Calculated properties

Q: What does r2SCAN+rVV10 give for a parallel bilayer of CdI2-type PbBr2 sliding from AbC AbC to AbC BcA stacking (sites lettered from the bottom, anions in capitals) (remark: not checked against measurements)?
A: The interlayer binding energy (in AbC BcA stacking) is 10.31 meV/Å², the interlayer sliding barrier out of the AbC BcA stacking is 22.06 meV per unit cell, the sliding barrier per area (out of AbC BcA stacking) is 1.331 meV/Å², the energy barrier for sliding out of AbC AbC stacking is 18.00 meV per unit cell and the peak interlayer shear stress (out of AbC BcA stacking) is 264 MPa.

Task: estimate the optB86b-vdW result for WS<sub>2</sub> (6 layers) in stacking configuration AbA→BcB→CaC→AbA→BcB→AbA (atomic planes listed from the bottom, A/B/C for anions and a/b/c for cations) (remark: not checked against measurements; this method probably binds layers somewhat too strongly).
Answer: interlayer binding energy per van der Waals gap 25.14 meV Å⁻²

Q: What does rev-vdW-DF2 give for a heterostructure of monolayer HfS<sub>2</sub> on polar monolayer CuBiP<sub>2</sub>S<sub>6</sub> (cells: √3×√3 on 1×1, rotation: 30°, strained to fit: polar layer, its dipole: away from HfS<sub>2</sub>, its contact side: without Cu) (remark: not checked against measurements; this method probably binds layers somewhat too strongly)?
A: The interlayer binding energy per unit area is 17.53 meV Å⁻².

Task: estimate the rev-vdW-DF2 result for a bilayer of GaSe-type GaInS2 (S-Ga-In-S from the bottom) on SnS2 sliding from AbC AbbA to AbC BccB stacking (bottom-up stacking notation, uppercase anions, strained into a commensurate 1×1 cell) (remark: not checked against measurements; this method probably binds layers somewhat too strongly).
Answer: interlayer binding energy (in AbC AbbA stacking) 16.47 meV/Å², E<sub>barrier</sub> for interlayer sliding out of AbC AbbA stacking 19.34 meV per unit cell, sliding barrier normalized by interface area, starting from AbC AbbA stacking 1.627 meV Å⁻² and interlayer sliding barrier for sliding away from AbC BccB stacking 15.60 meV per unit cell

Q: What does optB86b-vdW give for 2L MoS<sub>2</sub> (R-type, AbA BcB → AbA CaC sliding) (biaxial strain of +2%, stacking sequence read from the bottom up, capital letters denote anions) (remark: not checked against measurements; this method probably binds layers somewhat too strongly)?
A: The interlayer binding energy per unit area is 24.80 meV Å⁻², the potential energy barrier for sliding one layer over the other is 16.75 meV per unit cell and the area-normalized sliding barrier is 1.860 meV Å⁻².

Q: What does rev-vdW-DF2 give for a bilayer of α-In2Se3-type Ga2Te3 (fourfold side down) on α-In2Se3-type Ga2Te3 (fourfold side up) sliding from AcBbA BcCaB to AcBbA CaAbC stacking (sites lettered from the bottom, anions in capitals) (remark: not checked against measurements; rough, as the gap is nearly or fully closed; a layer's own planes slip at some shifts, so it may keep its form only by symmetry; sensitive to the choice of valence shells)?
A: The interlayer binding energy per unit area is 16.30 meV Å⁻².

Q: What does optB86b-vdW give for a bilayer of α-In2Se3-type In2Te3 (fourfold side down) sliding from AbBcA BaAcB to AbBcA CbBaC stacking (sites lettered from the bottom, anions in capitals) (remark: not checked against measurements; rough, as the gap is nearly or fully closed; a layer's own planes slip at some shifts, so it may keep its form only by symmetry; sensitive to the choice of valence shells)?
A: The interlayer binding energy (in AbBcA CbBaC stacking) is 20.02 meV/Å² and the peak interlayer shear stress (out of AbBcA CbBaC stacking) is 403 MPa.

Task: estimate the DFT (LDA) result for a bilayer of MoSiGeN4 (N-Si-N-Mo-N-Ge-N from the bottom) on MoSi2N4 sliding from AbBcBbA BcCaCcB to AbBcBbA CaAbAaC stacking (bottom-up stacking notation, uppercase anions, strained into a commensurate 1×1 cell) (remark: not checked against measurements; the LDA lacks long-range dispersion).
Answer: interlayer binding energy (in AbBcBbA BcCaCcB stacking) 9.30 meV/Å²